First-principles data

Calculations on the W-Ni compound WNi₈ (space group I4/mmm) with EAM (force field) yield a bulk elastic modulus of 196 GPa.
Calculations on Mg₂Zn₅S₄Se₃ (space group R3m) with PBEsol yield an electron effective mass of 0.15 m₀.
Calculations on yttrium cobalt manganese oxide (Y₂CoMnO₆) (space group R3̄) with HSE06 yield a net magnetic moment μ of 0.40 μB per atom.
Calculations on zinc tungsten nitride (ZnWN₂) (space group P6₃mc) (at 20 GPa) with PBEsol yield an average volume per atom of 9.8 Å^3/atom.